PET-OMat-S (machine-learned potential) run on lanthanum platinum germanide LaPtGe3 in I4mm finished: lowest optical phonon at the zone centre (negative if imaginary) = 70.56 cm⁻¹
EAM (force field) run on C16 NiZr2 in I4/mcm finished: lowest optical phonon at the zone centre (negative if imaginary) = 93.79 cm⁻¹
PET-OMat-S (machine-learned potential) run on Pb4CGe3 in P-4m2 finished: lowest optical phonon at the zone centre (negative if imaginary) = 26.47 cm⁻¹
PBEsol run on In4BSb5 in R3m finished: lowest optical phonon at the zone centre (negative if imaginary) = 24.79 cm⁻¹